First-principles data

According to LDA on r²SCAN+rVV10 geometries, a w-Al<sub>0.67</sub>Sc<sub>0.33</sub>N(0001) capacitor (Pt(111) electrodes, shorted, V = 0) (8 cation planes thick, ordered alloy with zigzag chains of the rarer cation, fcc Pt strained to fit the film, abrupt single-domain model, with Mo in place of the metal of the electrode's first plane at its top interface) (remark: not checked against measurements; an electrode reconstructed; such voltages were far off in lab checks, mostly with the wrong sign) has a built-in voltage (top electron barrier minus bottom, at zero displacement field) of -0.79 V.
According to r²SCAN, vacancy-assisted Li migration in RhAl (space group #221) (on Rh's site, paired with a vacancy of Rh) has a Bader charge of Li (at the transition state) of 0.82 e, a magnetic moment of Li (at the transition state) of 0 μB, a relaxation volume (at the transition state) of 2.2 Å³, a shortest Li-Al distance (at the transition state) of 2.44 Å and a shortest Li-Rh distance (at the transition state) of 2.88 Å.
According to PBEsol ΔSCF on r²SCAN+rVV10 geometries, a surface Mo atom (bonded to O and 10 Mo, and to F and Cl of the adsorbate; 1.1 Å below the adsorbate-free surface's top heavy atom; one of 2 alike) beside reacted ClF3 (split into Cl (on Mo) and 3 × F (on Mo)) on 0.5 ML O(3-fold hollow)/Mo(110)-(2×1) (coverage 0.89 per nm²) (remark: its lab check passed, but had no case like this; other products may be lower) has a core-level Mo 3d5/2 binding energy (from the Fermi level, calibrated to one measured line) of 228.30 eV and a core-level Mo 3d5/2 binding-energy shift (relative to the substrate's own line) of 0.40 eV.
According to PBEsol (partly with r²SCAN force constants) + T-matrix and Boltzmann transport, interstitial Pt in wurtzite AlN (space group P63mc) (neutral, averaged over directions) (remark: the same calculation in r2SCAN missed its lab check) has a lattice thermal conductivity at 300 K (1e17 defects/cm³) of 308 W/(m K), a lattice thermal conductivity at 300 K (1e18 defects/cm³) of 282 W/(m K), a lattice thermal conductivity at 300 K (1e19 defects/cm³) of 197 W/(m K) and a lattice thermal conductivity at 300 K (1e20 defects/cm³) of 70.0 W/(m K).